Crystal & Space group & Functional & Remark & Result \\
\hline
TaRu5Si4 & P4/mmm & PBEsol+DMFT & - & highest long-lived on-site d-electron moment in the paramagnetic (PM) phase 0.070 Bohr magnetons; largest instantaneous d-shell magnetic moment 1.441 Bohr magnetons; ratio of the quasiparticle effective mass to the band mass 1.061 \\
AlKSSe & C2 & r²SCAN & doubtful & reciprocal of the direction-averaged inverse hole effective mass 2.512 m_0 \\